{"formula": "bromellite (beryllia)", "case": "hafnium atom occupying a beryllium lattice site (HfBe)", "xc": "HSE", "zero-phonon line for hole capture in charge state +1 [eV]": 5.60, "dFC (hole capture, initial charge state +1) [eV]": 1.14, "average vibrational quantum for hole capture by a center of charge +1 [meV]": 103, "Huang–Rhys factor S (lower bound, hole capture, q = +1)": 11.1, "classical hole capture barrier from the configuration coordinate diagram (initial charge +1) [eV]": 4.36, "emission maximum assuming radiative hole capture by a center of charge +1 [eV]": 4.46}
{"formula": "4H-carborundum", "case": "nitrogen interstitial defect (N_i)", "xc": "HSE", "remark": "a lower state may be missing; this method missed its lab check on levels", "zero-phonon line for hole capture in charge state -1 [eV]": 2.05, "dFC (hole capture, initial charge state -1) [eV]": 1.33, "average vibrational quantum for hole capture by a center of charge -1 [meV]": 62, "classical hole capture barrier from the configuration coordinate diagram (initial charge -1) [eV]": 0.09}
{"formula": "zinc-blende AlP", "sg": "F-43m", "case": "Ti on Al's site", "xc": "HSE", "remark": "this method missed its lab check on levels", "zero-phonon line for electron capture in charge state +1 [eV]": 1.30, "reorganisation energy λ for electron capture by a centre of charge +1 [eV]": 0.21, "mean phonon energy ħω for electron capture at q = +1 [meV]": 49, "Huang–Rhys factor S (lower bound, electron capture, q = +1)": 4.3, "classical barrier for electron capture by multiphonon emission at a center of charge +1 [eV]": 1.43, "free-to-bound emission peak (radiative electron capture, initial q = +1) [eV]": 1.09}
{"formula": "3R-molybdenum(IV) sulfide", "case": "antimony atom occupying a molybdenum lattice site (SbMo)", "xc": "DD-RSH-CAM", "remark": "this method missed its lab check on levels", "zero-phonon line for electron capture in charge state 0 [eV]": 1.19, "reorganisation energy λ for electron capture by a centre of charge 0 [eV]": 0.04, "free-to-bound emission peak (radiative electron capture, initial q = 0) [eV]": 1.14, "spectral width of the emission at T = 300 K (e⁻ capture, initial q = 0) [eV]": 0.11}
{"formula": "cubic diamond (carbon)", "case": "magnesium substitutional (MgC)", "xc": "HSE", "zero-phonon line for hole capture in charge state -2 [eV]": 2.95, "dFC (hole capture, initial charge state -2) [eV]": 0.11, "average vibrational quantum for hole capture by a center of charge -2 [meV]": 140, "Huang–Rhys factor S (lower bound, hole capture, q = -2)": 0.8, "classical hole capture barrier from the configuration coordinate diagram (initial charge -2) [eV]": 18.82, "emission maximum assuming radiative hole capture by a center of charge -2 [eV]": 2.84}
{"formula": "monoclinic ordered Sc0.125Al0.875N", "sg": "Cm", "case": "tantalum interstitial defect (Ta_i), ordered phase of the alloy", "xc": "DD-RSH-CAM", "remark": "a lower state may be missing; this method missed its lab check on levels", "zero-phonon line for hole capture in charge state +2 [eV]": 3.32, "dFC (hole capture, initial charge state +2) [eV]": 0.73, "average vibrational quantum for hole capture by a center of charge +2 [meV]": 80, "Huang–Rhys factor S (lower bound, hole capture, q = +2)": 9.2, "classical hole capture barrier from the configuration coordinate diagram (initial charge +2) [eV]": 2.29, "emission maximum assuming radiative hole capture by a center of charge +2 [eV]": 2.59}
{"formula": "α-Al2O3", "sg": "R-3c", "case": "Li on Al's site", "xc": "r²SCAN with HSE06 band edges + a polaron self-interaction correction", "zero-phonon line for electron capture in charge state -1 [eV]": 5.68, "reorganisation energy λ for electron capture by a centre of charge -1 [eV]": 1.41, "mean phonon energy ħω for electron capture at q = -1 [meV]": 78, "Huang–Rhys factor S (lower bound, electron capture, q = -1)": 18.0, "classical barrier for electron capture by multiphonon emission at a center of charge -1 [eV]": 3.24, "spectral width of the emission at T = 300 K (e⁻ capture, initial q = -1) [eV]": 0.82}
{"formula": "α-gallia", "case": "sodium atom occupying a gallium lattice site (NaGa)", "xc": "HSE", "remark": "a charge may not be stable", "zero-phonon line for electron capture in charge state -1 [eV]": 3.37, "reorganisation energy λ for electron capture by a centre of charge -1 [eV]": 1.33, "mean phonon energy ħω for electron capture at q = -1 [meV]": 63, "Huang–Rhys factor S (lower bound, electron capture, q = -1)": 21.1, "classical barrier for electron capture by multiphonon emission at a center of charge -1 [eV]": 0.78, "free-to-bound emission peak (radiative electron capture, initial q = -1) [eV]": 2.04}
{"formula": "bixbyite indium sesquioxide", "sg": "Ia-3", "case": "molybdenum interstitial defect (Mo_i)", "xc": "DD-RSH-CAM", "remark": "a lower state may be missing; this method missed its lab check on levels", "zero-phonon line for electron capture in charge state +5 [eV]": 1.99, "reorganisation energy λ for electron capture by a centre of charge +5 [eV]": 1.03, "mean phonon energy ħω for electron capture at q = +5 [meV]": 74, "Huang–Rhys factor S (lower bound, electron capture, q = +5)": 13.9, "classical barrier for electron capture by multiphonon emission at a center of charge +5 [eV]": 0.23, "free-to-bound emission peak (radiative electron capture, initial q = +5) [eV]": 0.96}
{"formula": "polar orthorhombic zirconium oxide", "case": "sodium interstitial defect (Na_i)", "xc": "r²SCAN with HSE06 band edges + a polaron self-interaction correction", "remark": "the carriers may be the host's own; a lower state may be missing", "zero-phonon line for hole capture in charge state 0 [eV]": 4.85, "dFC (hole capture, initial charge state 0) [eV]": 0.98, "average vibrational quantum for hole capture by a center of charge 0 [meV]": 61, "Huang–Rhys factor S (lower bound, hole capture, q = 0)": 16.2, "classical hole capture barrier from the configuration coordinate diagram (initial charge 0) [eV]": 3.79, "spectral width of the emission at T = 300 K (h⁺ capture, initial q = 0) [eV]": 0.63}
{"formula": "LiNbO3-type lithium metatantalate", "case": "magnesium interstitial defect (Mg_i)", "xc": "DD-RSH-CAM", "remark": "a lower state may be missing; the guest may have taken a host atom's site; this method missed its lab check on levels", "zero-phonon line for hole capture in charge state +1 [eV]": 5.97, "dFC (hole capture, initial charge state +1) [eV]": 0.92, "average vibrational quantum for hole capture by a center of charge +1 [meV]": 95, "Huang–Rhys factor S (lower bound, hole capture, q = +1)": 9.7, "classical hole capture barrier from the configuration coordinate diagram (initial charge +1) [eV]": 6.95, "emission maximum assuming radiative hole capture by a center of charge +1 [eV]": 5.05}
{"formula": "h-boron nitride", "sg": "P63/mmc", "case": "lead atom occupying a boron lattice site (PbB)", "xc": "r²SCAN+rVV10 with HSE06 band edges + a polaron self-interaction correction", "remark": "this method missed its lab check on levels", "zero-phonon line for electron capture in charge state 0 [eV]": 3.24, "reorganisation energy λ for electron capture by a centre of charge 0 [eV]": 0.54, "mean phonon energy ħω for electron capture at q = 0 [meV]": 117, "classical barrier for electron capture by multiphonon emission at a center of charge 0 [eV]": 3.38, "spectral width of the emission at T = 300 K (e⁻ capture, initial q = 0) [eV]": 0.60}
{"formula": "greenockite (cadmium(II) sulfide)", "case": "iron interstitial defect (Fe_i)", "xc": "HSE", "remark": "a lower state may be missing; this method missed its lab check on levels", "zero-phonon line for hole capture in charge state +1 [eV]": 1.52, "dFC (hole capture, initial charge state +1) [eV]": 0.66, "average vibrational quantum for hole capture by a center of charge +1 [meV]": 25, "Huang–Rhys factor S (lower bound, hole capture, q = +1)": 26.3, "classical hole capture barrier from the configuration coordinate diagram (initial charge +1) [eV]": 0.28, "emission maximum assuming radiative hole capture by a center of charge +1 [eV]": 0.86}
{"formula": "3C-gallium(III) phosphide", "case": "iron atom occupying a gallium lattice site (FeGa)", "xc": "DD-RSH-CAM", "remark": "this method missed its lab check on levels", "zero-phonon line for electron capture in charge state 0 [eV]": 1.45, "reorganisation energy λ for electron capture by a centre of charge 0 [eV]": 0.13, "mean phonon energy ħω for electron capture at q = 0 [meV]": 34, "Huang–Rhys factor S (lower bound, electron capture, q = 0)": 3.8, "classical barrier for electron capture by multiphonon emission at a center of charge 0 [eV]": 3.29, "free-to-bound emission peak (radiative electron capture, initial q = 0) [eV]": 1.32}
{"formula": "wurtzite AlN", "sg": "P63mc", "case": "H on N's site", "xc": "r²SCAN with HSE06 band edges", "zero-phonon line for hole capture in charge state 0 [eV]": 3.07, "dFC (hole capture, initial charge state 0) [eV]": 1.62, "spectral width of the emission at T = 300 K (h⁺ capture, initial q = 0) [eV]": 0.79}
{"formula": "orthorhombic disilicon dinitride oxide", "sg": "Cmc21", "case": "phosphorus interstitial defect (P_i)", "xc": "DD-RSH-CAM", "remark": "a lower state may be missing; this method missed its lab check on levels", "zero-phonon line for electron capture in charge state +1 [eV]": 4.46, "reorganisation energy λ for electron capture by a centre of charge +1 [eV]": 3.18, "free-to-bound emission peak (radiative electron capture, initial q = +1) [eV]": 1.28, "spectral width of the emission at T = 300 K (e⁻ capture, initial q = +1) [eV]": 1.11}